DFT results

Within WC, SnPbSe₂ in P4/mmm (remark: doubtful: it includes the strain energy of another functional's geometry) is found to have a mixing energy relative to SnSe and PbSe in the Fm3̄m structure of 5.402 meV/atom.
Within WC, SnPb3Se4 in Pm-3m (remark: doubtful: it includes the strain energy of another functional's geometry) is found to have a mixing energy relative to SnSe and PbSe in the Fm3̄m structure of 3.916 meV/atom.